Computed values

Crystal; Case; Functional; Remark; Result
a bilayer of MoSSe (S-Mo-Se from the bottom) on MoSSe (Se-Mo-S from the bottom) in AbA AbA stacking; at -4% biaxial strain, sites lettered from the bottom, anions in capitals; rev-vdW-DF2; "not checked against measurements; sensitive to the choice of valence shells"; "energy measured from that of the AbA BcB registry 67.38 meV per unit cell; vertical separation between the closest atomic planes of neighboring layers 3.625 Å"
bilayer of H-MoSTe (Te-Mo-S from the bottom) on MoSe2 in AbA AbA stacking; site order bottom to top, uppercase = anion, coherently strained layers; rev-vdW-DF2; "not checked against measurements; sensitive to the choice of valence shells"; "energy measured from that of the AbA BcB registry 68.46 meV per unit cell; vertical separation between the closest atomic planes of neighboring layers 3.953 Å"
a bilayer of H-MoSTe (S-Mo-Te from the bottom) in AbA CaC stacking; sites lettered from the bottom, anions in capitals; LDA; "not checked against measurements; rough, as the gap is nearly or fully closed"; "energy measured from that of the AbA BcB registry 25.33 meV per unit cell; vertical separation between the closest atomic planes of neighboring layers 3.166 Å; electrostatic potential step Δφ across the slab (vacuum above minus below) 2565.8 mV; rigid-layer shear mode frequency 16.3 1/cm; interlayer breathing mode frequency in the rigid-layer approximation 30.2 1/cm"